First-principles data

Crystal & Space group & Theory & Mean separation ⟨d⟩ between lead and its 15 closest neighbors [Å] \\
\hline
orthorhombic Co$_{2}$Sn$_{3}$Pb & Fmm2 & DFT (r2SCAN) & 3.181 \\